Computed values

We ran PBEsol+DMFT on the (10-10) surface of Fe2Co (P-3m1) (10.3 Å film) and found that its highest long-lived on-site d-electron moment in the paramagnetic (PM) phase is 2.696 Bohr magnetons and its maximum instantaneous local moment of a d shell is 2.858 Bohr magnetons.
When YCo2SiP (I4mm) is calculated with PBEsol+DMFT, the highest long-lived on-site d-electron moment in the paramagnetic (PM) phase is 0.234 Bohr magnetons and the maximum instantaneous local moment of a d shell is 1.371 Bohr magnetons.
When Mn substituting for Ir in Ca3Ir2Ge4 (C2/m) (1 in 8) is calculated with PBEsol+DMFT, the highest long-lived on-site d-electron moment in the paramagnetic (PM) phase is 2.196 Bohr magnetons and the maximum instantaneous local moment of a d shell is 2.775 Bohr magnetons.
When BaMnIrAs2 (I-4m2) is calculated with PBEsol+DMFT (remark: not the ground state), the highest long-lived on-site d-electron moment in the paramagnetic (PM) phase is 2.810 Bohr magnetons and the maximum instantaneous local moment of a d shell is 3.170 Bohr magnetons.